Computed values

When Ba2Au2STeF2 (space group No. 99) is calculated with PET-MAD-S 1.6 (machine-learned potential), the mean atomic volume is 23.0 Å^3/atom.
We ran r2SCAN on Ta8NbV5 (space group No. 6) (uniaxially strained by -3% along [100]) and found that its mean atomic volume is 16.4 Å^3/atom.
When C6H6O7 (space group No. 19) (1 GPa) is calculated with TASK (remark: doubtful), the electron band mass is 7.04 m0.
We ran RPA@r2SCAN on Hf2S2SeTe (space group Pm) (Pm order with 40% unlike pairs) (remark: doubtful: a label or description may not fit the structure that was computed) and found that its relative energy vs. the Pm ordering with 60% heteroatomic pairs is -7.618 meV per atom.
When MnPt3O8 (space group R-3m) is calculated with r2SCAN+rVV10, the onset energy of strong light absorption (abs. coeff. 10/μm) is 2.341 eV, the reflectance at 589 nm is 28.95 %, the n(589 nm) is 3.296, the absorption index k at 589 nm is 0.316, the n(193 nm) is 1.581 and the absorption index k at 193 nm is 1.630.
We ran mBEEF on CsCl-type ScAs and found that its electronic density of states near the Fermi level (within about 0.2 eV) is 0.563 states/eV per atom.
We ran SCAN on SeS2 (space group No. 205) (remark: doubtful: it includes the strain energy of another functional's geometry) and found that its heat of formation is 0.51 eV/atom.
When Zr5Ru4Co (space group P4/mmm) (at 6 GPa) is calculated with PBEsol (remark: doubtful), the electronic density of states near the Fermi level (within about 0.2 eV) is 0.453 states/eV per atom.
When L12 Fe3Pt is calculated with OFR2, the electronic density of states near the Fermi level (within about 0.2 eV) is 1.075 states/eV per atom, the Fermi-surface average of vF is 3.097 10⁵ m/s, the spin polarization near the Fermi level is -64.41 % and the largest local magnetic moment (spin contribution) is 2.768 μ_B. In the lab, it shows an ordered moment of 2.7 μB (Cu3Au type, for Fe, 4.2 K, atomically ordered).
When NbMn2Te6 (space group No. 12) (+0.8% (010) biaxial strain) is calculated with PBEsol+DMFT, the largest screened d-shell local moment in the paramagnetic phase is 2.860 μ_B and the highest instantaneous on-site magnetic moment of the d electrons is 3.170 μ_B.
We ran PBEsol on PtNi4 (space group No. 87) (+2.4% (001) biaxial strain) and found that its lattice strain perpendicular to the (001) planes is -3.147 %.
We ran HSE06 on Na2Hg2CaBi2 (space group R-3m) (+2% biaxial strain in the (0001) plane) and found that its calculated energy band gap is 0.00 eV.
We ran r2SCAN on Au8Ag3 (space group No. 12) (+1.5% (001) biaxial strain) and found that its mean atomic volume is 17.6 Å^3/atom.
We ran r2SCAN on MgCd5Se2Te4 (space group No. 156) and found that its c13 is 29.65 GPa, its c33 is 71.70 GPa, its c44 is 11.77 GPa, its Poisson's ratio νH in the Hill approximation is 0.354, its polycrystalline P-wave velocity is 3.409 km/s and its transverse elastic wave velocity in the polycrystal is 1.620 km/s.
When BaSr2CaTe4 (space group No. 10) is calculated with r2SCAN, the transverse elastic wave velocity in the polycrystal is 2.142 km/s and the θD from the mean sound velocity is 210.2 K.
We ran BEEF-vdW on FePd4In5 (space group No. 123) and found that its heat of formation is -0.31 eV/atom.